We ran DFT-PBEsol on GaNbO4 (gallium niobate) [C2/m, #12] (remark: without LO-TO splitting) and found that its highest zone-center phonon is 904 cm⁻¹.
When IrNb7 [I4/mmm, #139] (same cell size and shape as V7Ir) is calculated with DFT-PBEsol (remark: without LO-TO splitting), the highest zone-center phonon is 363 cm⁻¹.
When Sn2YAg [P4/mmm, #123] is calculated with PET-MAD-S 1.6 (machine-learned potential) (remark: without LO-TO splitting), the highest zone-center phonon is 183 cm⁻¹.
When ordered BaS0.5Se0.5 [R-3m, #166] is calculated with DFT-PBEsol (remark: without LO-TO splitting), the highest zone-center phonon is 187 cm⁻¹.